SrGaTlS4 [P4/nbm] by r2SCAN0 => theoretical VBM–CBM gap 3.67 eV
RbFeSe2 [C2/c], +0.8% biaxial strain in the (010) plane by DFT-LDA => magnetic moment 0.00 μB/atom
trigonal CaMg2As2O8 [P-3] by HSE06 hybrid DFT => frequency of the lowest Γ-point optical mode (negative values denote imaginary frequencies) 86.29 cm⁻¹
orthorhombic ordered Ba0.5Sr0.5PtGe3 [Amm2] by DFT (PBEsol) => volume 20.7 A^3/atom
tetragonal MgLaSn [I4/mmm] by SevenNet-l3i5 (machine-learned potential) => elastic tensor component C44 11.43 GPa, Poisson's ratio (Voigt–Reuss–Hill average) 0.339, longitudinal acoustic velocity (polycrystalline average) 3.693 km/s, polycrystalline transverse sound velocity 1.825 km/s, Debye temperature derived from elastic moduli 198.6 K
rhombohedral LiMgN3O6 [R3m] by r2SCAN meta-GGA => static dielectric constant κ 5.2
C11b Cr2Al [I4/mmm] by BEEF-vdW (remark: without LO-TO splitting) => highest optical phonon frequency at Γ 382 cm⁻¹
tetragonal BaScSn [P4/nmm] by mBEEF => volume 34.3 A^3/atom